Within LAK on r2SCAN geometries, an O atom (bonded to 1 In, 1 Ga and 2 Zn; 3.15 Å from the defect) at interstitial H (charge -1; as H on metal; nearest metals Ga at 1.6 Å, Zn at 1.7 Å, In at 2.9 Å, Zn at 3.0 Å and Zn at 3.5 Å) in InGaZnO4 in the amorphous state (remark: such values missed their lab check; a learned potential made the glass; usually not the lowest form at this charge; includes a lasting rearrangement of the glass) is found to have a NQCC C_Q for ¹⁷O of -2.31 MHz.